V_Si at the Si/W-terminated C11b WSi₂(103) surface, without surface reconstruction by RPBE (remark: not checked against measurements; this ideal face wouldn't be stable in equilibrium; may not be converged with the cell's size) => effective formation energy (against the bulk, stoichiometric crystal at 300 °C) 1.28 eV